Computed values

r2SCAN+rVV10 with HSE06 band edges predicts that hexagonal Hf(0001) deposited on orthorhombic Sb2S3(100) (remark: this method failed a lab check: a barrier's change between two metals on one substrate) has a Φ_Bn of 0.59 eV and a Φ_Bp of 1.20 eV.

r2SCAN+rVV10 predicts that R-3m BaGeF6(01-12) on Pnma P2O5(100) has an interfacial work of separation of 0.43 J/m², a closest atomic contact across the interface of 2.60 Å and an interfacial dipole of -0.10 eV.

r2SCAN+rVV10 with HSE06 band edges predicts that fcc Rh(111) deposited on cubic K2O(111) (remark: this method failed a lab check: a barrier's change between two metals on one substrate) has a Φ_Bn of 2.58 eV and a Φ_Bp of 0.63 eV.

r²SCAN predicts that NiBi2/3C-SiC(001) has an interface energy E_int of 1.27 J/m².

r2SCAN+rVV10 with HSE06 band edges gives R3m InSe(0001) on Fm-3m GeTe(111) a valence band offset ΔE_v (positive if lower in GeTe) of -1.18 eV and a conduction band offset ΔE_c (positive if lower in GeTe) of -0.33 eV.

r2SCAN+rVV10 gives fcc Ag(111) on orthorhombic Ta3N5(001) a closest atomic contact across the interface of 2.25 Å and an interfacial dipole of 0.67 eV.

r2SCAN+rVV10 predicts that orthorhombic GeSe(001) on tetragonal AlGaAs2(001) [zincblende (100)] has an interfacial work of separation of 0.54 J/m², a closest atomic contact across the interface of 2.39 Å and an interfacial dipole of -0.31 eV.

r²SCAN gives the monolayer MoS2–a-Ta0.7Ca0.3O1.25N0.53 interface (remark: a learned potential made the glass; this method failed its lab check) a dielectric film density of 6.624 g/cm3 and an optical permittivity of the dielectric of 4.399.

r²SCAN predicts that the Si/Si0.75Ge0.25(001) heterostructure with As replacing an interfacial Ge or Si atom (1.66×10¹⁴ per cm²) (remark: the alloy is an ordered stand-in) has a dopant energy on the Si sublattice deep inside Si0.75Ge0.25, relative to the primary interface site of 0.07 eV, a dopant energy on the Ge sublattice deep inside Si0.75Ge0.25, relative to the primary interface site of 0.01 eV, an energy change on moving the dopant from the main interface site to the Ge site in the sixth atomic layer on the Si0.75Ge0.25 side of 0.01 eV, an energy relative to the main interface site (Ge site, third atomic layer of Si0.75Ge0.25) of 0.02 eV, an energy at the Ge site in the second atomic layer of Si0.75Ge0.25 relative to the main interface site of 0.02 eV and an energy difference ΔE for Si-site substitution in the first Si0.75Ge0.25 atomic layer, measured from the main interface site of 0.05 eV.

r²SCAN predicts that Sc on ZnS(001) has an interface energy E_int of -3.06 J/m².

r²SCAN gives Ta3B4/Si(001) an interface energy E_int of 1.96 J/m².

r2SCAN with HSE06 band edges predicts that Bi/3C-SiC(001) (remark: this method failed its lab check) has a Φ_Bn of 0.60 eV and a Φ_Bp of 1.62 eV.